Calculated properties

| Crystal | Space group | Method | Result |
|---|---|---|---|
| Ti2WAu | P4/mmm | r²SCAN | mean net atomic charge of Ti from Bader analysis 1.30 e; mean net atomic charge of W from Bader analysis -1.19 e; mean net atomic charge of Au from Bader analysis -1.40 e |
| CuInGa | P42/mmc | r²SCAN | mean net atomic charge of Cu from Bader analysis -0.46 e; mean net atomic charge of In from Bader analysis 0.34 e; mean net atomic charge of Ga from Bader analysis 0.11 e |
| Pu<sub>2</sub>Mo<sub>3</sub>Si<sub>4</sub> | P2<sub>1</sub>/c | r²SCAN | mean net atomic charge of Pu from Bader analysis 1.12 e; mean net atomic charge of Mo from Bader analysis 0.27 e; mean net atomic charge of Si from Bader analysis -0.76 e |
| La<sub>3</sub>Pd<sub>6</sub>Sn<sub>5</sub> | Pmmn | r²SCAN | mean net atomic charge of La from Bader analysis 1.55 e; mean net atomic charge of Pd from Bader analysis -0.77 e; mean net atomic charge of Sn from Bader analysis -0.01 e |